compound & case & functional & remark & result \\
\hline
aqueous-phase reaction of OH⁻ with Ge(GeH$_{3}$)(OH)F-GeH$_{3}$ (Ge cluster model) that breaks the Ge-Ge bond & 3 further explicit waters, etchant at 1 mol/L, associative path & PBE0-D3(BJ)/SMD//B3LYP-D4 & this method missed its lab check; the change with temperature is unreliable; ωB97M-V's barriers for Ge and SiGe are far above those from measured etch rates & log10 of the Eyring rate per bond in s⁻¹ (80 °C, 1 mol/L of etchant) 1.5 \\
HCl-assisted H$_{2}$O$_{2}$ oxidation of the Si-Si bond of the Si model cluster SiH(SiH$_{3}$)(OH)-SiH$_{3}$ in aqueous solution & 3 further explicit waters, etchant at 1 mol/L, its parts already together, multistep oxidation & r²SCAN-D4/SMD//B3LYP-D4 & this method missed its lab check; the change with temperature is unreliable & log10 of the Eyring rate per bond in s⁻¹ (80 °C, 1 mol/L of preassociated etchant) 0.5 \\